Calculated properties

- hexagonal Co1 Ge1 Ti1 (space group P-62m, No. 189), +1.6% (0001) biaxial strain: MACE-MPA-0 (machine-learned potential) energy relative to the unstrained structure 3.655 meV atom⁻¹, average in-plane stress (tensile positive) 2.485 GPa
- monoclinic O6 Sr2 W1 Zn1 (space group P21/c, No. 14), +1% (001) biaxial strain: LDA energy relative to the unstrained structure 1.445 meV atom⁻¹, average in-plane stress (tensile positive) 2.088 GPa
- Ga2AlP3 (space group P3m1), +2.4% shear strain between [11-20] and [1-100]: GFN1-xTB (tight binding) energy relative to the unstrained structure 1.634 meV atom⁻¹, shearing stress (τ) 0.999 GPa
- orthorhombic Ba3 O9 Ti2 Zr1 (space group Amm2, No. 38), +2% (001) biaxial strain: r²SCAN energy relative to the unstrained structure 11.12 meV atom⁻¹, average in-plane stress (tensile positive) 6.353 GPa
- tetragonal ordered Zr0.25Ti0.75Se2 (space group P-4m2, No. 115), -1% (100) biaxial strain: MACE-MPA-0 (machine-learned potential) energy relative to the unstrained structure 0.788 meV atom⁻¹, average in-plane stress (tensile positive) -0.535 GPa
- IrCo2NiAl4 (space group Pmmm), -2.25% biaxial strain in the (001) plane: r²SCAN (remark: doubtful) energy relative to the unstrained structure 10.91 meV atom⁻¹, average in-plane stress (tensile positive) -6.116 GPa
- trigonal Al4 S1 Se1 Te2 (space group P3m1, No. 156), -1.6% (0001) biaxial strain: PET-OMat-S+D3(BJ) (machine-learned potential) energy relative to the unstrained structure 4.174 meV atom⁻¹, average in-plane stress (tensile positive) -1.603 GPa
- ordered MoSe0.5S1.5, 2D slab, isotropic in-plane strain of -0.8%: Stillinger-Weber (force field) energy relative to the unstrained structure 1.596 meV atom⁻¹, average in-plane stress σ_2D (+ tensile, − compressive) -1.108 N/m